First-principles data

GFN1-xTB (tight binding) gives As2Ga3P (space group No. 156) (-0.75% biaxial strain parallel to (0001)) an average volume per atom of 23 Å^3/atom.

PBEsol gives Bi2Ca4O (space group No. 139) a calculated energy gap of 0.7 eV.

In the lab, unstrained CuGaSe2 (chalcopyrite, I-42d) shows a = 5.6 Å (X-ray diffraction) and a density of 5.56 g/cm³. PBEsol predicts that chalcopyrite CuGaSe2 (space group No. 122) (+0.8% biaxial strain parallel to (001)) has a cell parameter a of 5.620 Å, a c of 10.97 Å, a ρ_calc of 5.582 g/cm³, an avg. NN distance rNN of 2.403 Å, a minimum first-shell distance around Ga of 2.438 Å and a longest center-to-vertex distance in the Ga coordination polyhedron of 2.438 Å.

CHGNet 0.3.0 (machine-learned potential) predicts that Co6Cu (space group No. 166) (-2% biaxial strain parallel to (0001)) has an average volume per atom of 11 Å^3/atom.

PBEsol gives CCrNbSi (space group No. 160) a cell parameter a of 2.969 Å, a c of 19.16 Å, a ρ_calc of 6.300 g/cm³, an avg. NN distance rNN of 2.163 Å, a minimum first-shell distance around C of 1.944 Å and a longest center-to-vertex distance in the C coordination polyhedron of 2.167 Å.

PBEsol predicts that BaO6SrZr2 (space group No. 25) (at a pressure of 3 GPa) has a cell parameter a of 4.134 Å, a unit cell dimension b of 8.266 Å, a c of 4.134 Å, a ρ_calc of 5.919 g/cm³, an avg. NN distance rNN of 2.227 Å and a ⟨d⟩ from the Zr site to its 6 NNs of 2.067 Å.

LDA predicts that a freestanding sheet of ReSSe has a work function φ of 4.6 eV.

PW91 predicts that tetragonal Si2W has a density of states within about 0.2 eV of the Fermi energy of 0.089 states/eV per atom.